1. an O vacancy near the interface of Al2O3 on In-terminated InP(001), 4.6 Å into the amorphous Al2O3 from interface 1, the upper cation-terminated (001) face of InP against Al2O3, at a site bonded to 3 Al: HISS (remark: one site in one model; one charge is only metastable; a charge may be bound only by the small cell; a lower structure may be missing; the same calculation in HSE06 missed its lab check) transition level above valence band of InP (+2/+1) 3.20 eV, transition level above valence band of InP (+2/0) 3.13 eV